Task: estimate the DFT-LDA result for polar orthorhombic HfO2 containing Sn on 6.25% of cation sites and uncompensated V_O on 3.12% of O sites (stress-free, Hf30Sn2O62 SQS supercell, one configuration) (remark: not checked against measurements).
Answer: Hill bulk modulus 206 GPa and Hill shear modulus 107 GPa

Q: What does DFT (r2SCAN) give for polar orthorhombic Hf0.5Zr0.5O2 containing Ge on 3.12% of cation sites and uncompensated V_O on 3.12% of O sites (stress-free, Zr16Hf15GeO62 SQS supercell, one configuration) (remark: not checked against measurements)?
A: The Hill bulk modulus is 196 GPa and the Hill shear modulus is 101 GPa.

Q: What does DFT-LDA give for Pca21 Sr:ZrO2 (6.25% Sr on the cation sublattice, 3.12% compensating V_O on the O sublattice, dopants filling adjacent (001) cation planes in sequence) (Zr30Sr2O62 supercell, zero stress) (remark: not checked against measurements)?
A: The Hill bulk modulus is 216 GPa and the Hill shear modulus is 90 GPa.

Task: estimate the DFT-LDA result for Ba/Ta co-substituted Pca2₁ ZrO2 (Ba on 3.12% of cation sites, Ta on 6.25% of cation sites) (stress-free, Zr29Ta2BaO64 SQS supercell, one configuration) (remark: not checked against measurements).
Answer: Hill bulk modulus 210 GPa and Hill shear modulus 103 GPa

Q: What does DFT (r2SCAN) give for polar orthorhombic Hf0.5Zr0.5O2 containing Ge on 3.12% of cation sites and uncompensated V_O on 1.56% of O sites (stress-free, Zr16Hf15GeO63 SQS supercell, one configuration) (remark: not checked against measurements)?
A: The Hill bulk modulus is 197 GPa and the Hill shear modulus is 105 GPa.

Task: estimate the DFT-LDA result for Sc/Nb co-substituted Pca2₁ HfO2 (Sc on 12.5% of cation sites, Nb on 12.5% of cation sites) (stress-free, Hf24Sc4Nb4O64 SQS supercell, one configuration) (remark: not checked against measurements).
Answer: Hill bulk modulus 226 GPa and Hill shear modulus 115 GPa

Q: What does hybrid DFT (HSE06) give for Gd,Ga-codoped polar orthorhombic (Pca2_1) ZrO2 with Gd on 6.25% and Ga on 6.25% of the cation sites and compensating vacancies on 3.12% of the O sites (stress-free, Zr28Gd2Ga2O62 SQS supercell, one configuration) (remark: not checked against measurements; uncertain, as one strain is very soft)?
A: The Hill bulk modulus is 154 GPa and the Hill shear modulus is 57 GPa.

Task: estimate the r2SCAN+rVV10 result for monoclinic (P21/c) HfO2 with Nb on 6.25% of the cation sites and N on 3.12% of the anion sites (stress-free, one quasi-random Hf30Nb2O62N2 cell) (remark: not checked against measurements).
Answer: Hill bulk modulus 201 GPa and Hill shear modulus 104 GPa

Q: What does hybrid DFT (HSE06) give for polar orthorhombic (Pca21) HfO2 with Yb on 6.25% of the cation sites and compensating vacancies on 1.56% of the O sites (stress-free, Hf30Yb2O63 SQS supercell, one configuration) (remark: not checked against measurements)?
A: The Hill bulk modulus is 214 GPa and the Hill shear modulus is 109 GPa.

Task: estimate the r2SCAN+rVV10 result for tetragonal (P42/nmc) HfO2 co-doped with 3.12 at.% Gd and 3.12 at.% Nb (cation basis) (stress-free, Hf30GdNbO64 SQS supercell, one configuration) (remark: not checked against measurements).
Answer: Hill bulk modulus 195 GPa and Hill shear modulus 57 GPa

Q: What does r2SCAN+rVV10 give for polar orthorhombic (Pca21) Hf0.5Zr0.5O2 with Sm on 6.25% of the cation sites and compensating vacancies on 1.56% of the O sites (stress-free, Hf15Zr15Sm2O63 SQS supercell, one configuration) (remark: not checked against measurements)?
A: The Hill bulk modulus is 208 GPa and the Hill shear modulus is 104 GPa.

Task: estimate the r2SCAN+rVV10 result for tetragonal (P42/nmc) ZrO2 with Y on 18.8% of the cation sites and compensating vacancies on 4.69% of the O sites (stress-free, one quasi-random Zr26Y6O61 cell) (remark: not checked against measurements; nearer to cubic than to tetragonal).
Answer: Hill bulk modulus 189 GPa and Hill shear modulus 70 GPa

Q: What does DFT (r2SCAN) give for Gd/Ta co-substituted Pca2₁ Hf0.5Zr0.5O2 (Gd on 3.12% of cation sites, Ta on 3.12% of cation sites) (stress-free, Hf15Zr15GdTaO64 SQS supercell, one configuration) (remark: not checked against measurements)?
A: The Hill bulk modulus is 208 GPa and the Hill shear modulus is 109 GPa.

Q: What does hybrid DFT (HSE06) give for polar orthorhombic Hf0.25Zr0.75O2 with Ce substituting for 6.25% of the cations (stress-free, Zr23Hf7Ce2O64 SQS supercell, one configuration) (remark: not checked against measurements)?
A: The Hill bulk modulus is 209 GPa and the Hill shear modulus is 106 GPa.

Task: estimate the DFT (PBEsol) result for Gd,Si-codoped polar orthorhombic (Pca2_1) ZrO2 with Gd on 12.5% and Si on 6.25% of the cation sites and compensating vacancies on 3.12% of the O sites (stress-free, Zr26Gd4Si2O62 SQS supercell, one configuration) (remark: not checked against measurements; the polar phase is strongly distorted).
Answer: Hill bulk modulus 179 GPa and Hill shear modulus 75 GPa

Q: What does DFT (r2SCAN) give for polar orthorhombic ZrO2 with Sn substituting for 18.8% of the cations (stress-free, Zr26Sn6O64 SQS supercell, one configuration) (remark: not checked against measurements; uncertain, as one strain is very soft)?
A: The Hill bulk modulus is 134 GPa and the Hill shear modulus is 86 GPa.

Task: estimate the DFT (r2SCAN) result for polar orthorhombic ZrO2 containing Ge on 3.12% of cation sites and uncompensated V_O on 3.12% of O sites (stress-free, Zr31GeO62 SQS supercell, one configuration) (remark: not checked against measurements).
Answer: Hill bulk modulus 189 GPa and Hill shear modulus 96 GPa

Q: What does r2SCAN+rVV10 give for Ba/Nb co-substituted Pca2₁ ZrO2 (Ba on 3.12% of cation sites, Nb on 6.25% of cation sites) (stress-free, Zr29Nb2BaO64 SQS supercell, one configuration) (remark: not checked against measurements)?
A: The Hill bulk modulus is 192 GPa and the Hill shear modulus is 101 GPa.

Task: estimate the r2SCAN+rVV10 result for P21/c Hf0.5Zr0.5O2 with 18.8% of the cations replaced by Si (stress-free, Hf13Zr13Si6O64 SQS supercell, one configuration) (remark: not checked against measurements; the monoclinic phase is strongly distorted).
Answer: Hill bulk modulus 185 GPa and Hill shear modulus 75 GPa

Q: What does DFT-LDA give for polar orthorhombic (Pca21) ZrO2 with Zn on 9.38% of the cation sites and compensating vacancies on 4.69% of the O sites (stress-free, Zr29Zn3O61 SQS supercell, one configuration) (remark: not checked against measurements)?
A: The Hill bulk modulus is 207 GPa and the Hill shear modulus is 82 GPa.

Q: What does DFT-LDA give for Sr/W co-substituted Pca2₁ ZrO2 (Sr on 3.12% of cation sites, W on 3.12% of cation sites) (stress-free, Zr30SrWO64 SQS supercell, one configuration) (remark: not checked against measurements)?
A: The Hill bulk modulus is 212 GPa and the Hill shear modulus is 104 GPa.

Task: estimate the DFT (r2SCAN) result for HfO2 (polar orthorhombic, No. 29) doped with Y on 12.5% of cation sites and F on 6.25% of anion sites (stress-free, Hf28Y4O60F4 SQS supercell, one configuration) (remark: not checked against measurements).
Answer: Hill bulk modulus 214 GPa and Hill shear modulus 107 GPa

Q: What does DFT (r2SCAN) give for polar orthorhombic HfO2 with Ti substituting for 9.38% of the cations (stress-free, Hf29Ti3O64 SQS supercell, one configuration) (remark: not checked against measurements)?
A: The Hill bulk modulus is 168 GPa and the Hill shear modulus is 105 GPa.

Q: What does r2SCAN+rVV10 give for monoclinic (P21/c) Hf0.5Zr0.5O2 with N on 1.56% of the anion sites and F on 1.56% of the anion sites (stress-free, one quasi-random Hf16Zr16O62NF cell) (remark: not checked against measurements)?
A: The Hill bulk modulus is 188 GPa and the Hill shear modulus is 98 GPa.